bare Ta(110) surface, surface Ta atom (bonded to 14 Ta, and to N of the adsorbate; 2.2 Å below the adsorbate-free surface's top heavy atom) beside reacted NO (split into N (on Ta) and O (on Ta)), adsorbate coverage of 0.81 per nm² | r2SCAN ΔSCF on r2SCAN+rVV10 geometries (remark: other products may be lower) | Ta 4f7/2 BE (vs. EF, one-point calibration to experiment) 22.02 eV | Ta 4f7/2 binding energy shift relative to the substrate peak 0.46 eV | ΔBE_initial(Ta 4f7/2) vs. substrate peak 0.46 eV | Ta 4f7/2 final-state shift vs. the substrate line 0.00 eV
hydroxylated (0001) slab of hexagonal La2O3 (OH coverage: 10.0 nm⁻²), Ta atom (in C8H20N2OTa; bonded to 2 N and O, and to 2 O of the surface) of the adsorbed product of the step O-Ta(NtBu)(NEt2)2* + H2O → O-Ta(NtBu)(NEt2)(OH)* + HNEt2 (earlier: Ta(NtBu)(NEt2)3 binds at O-H and loses NEt2 as HNEt2), adsorbate coverage of 0.83 per nm² | r2SCAN ΔSCF on r2SCAN+rVV10 geometries (remark: its lab check passed, but had no case like this; one of several forms of this termination; the surface is metastable, as it has a lower form; its calibration, in a metal, may not carry over; the product may have lower forms; a little less sure, as it converged slowly; less sure for a transition metal in a compound) | Ta 4f7/2 core ionization energy (relative to the vacuum level of the surface with no adsorbate, calibrated using one experimental peak) 28.09 eV
bare (0001)-oriented β-Si3N4 surface, Ta atom (bonded to 4 N and H, and to N of the surface) of intact adsorbed Ta(NtBu)(NEt2)3, adsorbate coverage of 0.67 per nm² | r2SCAN ΔSCF on r2SCAN+rVV10 geometries (remark: its lab check passed, but had no case like this; the surface is metastable, as it has a lower form; its calibration, in a metal, may not carry over; less sure for a transition metal in a compound) | Ta 4f7/2 core ionization energy (relative to the vacuum level of the surface with no adsorbate, calibrated using one experimental peak) 30.64 eV
structurally distorted (100)-oriented cubic TaN with a bare surface, surface Ta atom (bonded to 5 N, and to F of the adsorbate; 0.5 Å below the adsorbate-free surface's top heavy atom) beside reacted CF3 (split into CF2 (on Ta) and F (on Ta)), adsorbate coverage of 0.65 per nm² | RPBE ΔSCF on r2SCAN+rVV10 geometries (remark: its lab check passed, but had no case like this; the thin slab distorts; the surface is metastable, as it has a lower form; the slab is probably too thin, so it may be 0.4 eV off; its calibration, in a metal, may not carry over; other products may be lower) | Ta 4f7/2 BE (vs. EF, one-point calibration to experiment) 24.16 eV
amorphous Ta2O5 with a surface OH density of 4.7 nm⁻², Ta atom (in C12H29N3Ta; bonded to 3 N, and to 2 O of the surface) of the adsorbed product of the step O-H* + Ta(NtBu)(NEt2)3 → O-Ta(NtBu)(NEt2)2* + HNEt2, adsorbate coverage of 0.79 per nm² | HSE06 ΔSCF on r2SCAN+rVV10 geometries (remark: its lab check passed, but had no case like this; one small patch, and a learned potential made the glass; the surface is metastable, as it has a lower form; its calibration, in a metal, may not carry over; the product may have lower forms; less sure for a transition metal in a compound) | Ta 4f7/2 core ionization energy (relative to the vacuum level of the surface with no adsorbate, calibrated using one experimental peak) 28.24 eV
SiO2(101) (α-cristobalite, single SiOH: 4.9 nm⁻²), Ta atom (in C8H23N4Ta; bonded to 4 N, and to O of the surface) of the adsorbed product of the step O-Ta(NMe2)4* + H → O-Ta(NMe2)3(NMeCH2)* + H2 (earlier: Ta(NMe2)5 binds at O-H and loses NMe2 as HNMe2), adsorbate coverage of 0.61 per nm² | HSE06 ΔSCF on r2SCAN+rVV10 geometries (remark: its lab check passed, but had no case like this; its calibration, in a metal, may not carry over; the product may have lower forms; less sure for a transition metal in a compound) | Ta 4f7/2 core ionization energy (relative to the vacuum level of the surface with no adsorbate, calibrated using one experimental peak) 29.58 eV
amorphous HfO2 with a surface OH density of 6.7 nm⁻², Ta atom (bonded to 5 N, and to O of the surface) of intact adsorbed Ta(NMe2)5, adsorbate coverage of 0.84 per nm² | HSE06 ΔSCF on r2SCAN+rVV10 geometries (remark: its lab check passed, but had no case like this; one small patch, and a learned potential made the glass; its calibration, in a metal, may not carry over; a bond of the surface opens; less sure for a transition metal in a compound) | Ta 4f7/2 core ionization energy (relative to the vacuum level of the surface with no adsorbate, calibrated using one experimental peak) 29.43 eV